Simulation summary

Compound & Symmetry & Functional & Formation energy from the elements [eV/atom] \\
\hline
Au3AgCu2 & P4/mmm & r2SCAN+SOC & -0.1 \\